TiSi₂ (010) (Cmcm)/cubic VFeSb (100) interface
functional: r2SCAN+rVV10
remark: this method failed a lab check: work of separation
work of separation W_sep: 3.48 J/m2

orthorhombic SrNbO₃ (010)/hexagonal Cr₂AlC (0001) interface
functional: r2SCAN+rVV10
work of separation W_sep: 3.34 J/m2
shortest interfacial contact distance: 1.98 Å
work function of the film minus that of the substrate: -2.50 eV